According to HSE06-D3(BJ)//r2SCAN+rVV10, the reaction Al* + 3 F* + Si(CH3)3(OCH3)(g) → Al vacancy + AlF2(OCH3)(g) + SiF(CH3)3(g) at a top Al atom (originally bonded to 3 F and 3 O) on fluorinated α-Al2O3(0001), θ(F) = 10.2 nm⁻² (after surface restructuring, in a cell of 1.37 nm²) (remark: r2SCAN+rVV10 missed its lab check on which materials etch; the surface has many rebuilt forms, and lower ones may exist) has an overall reaction energy per atom removed of 4.51 eV.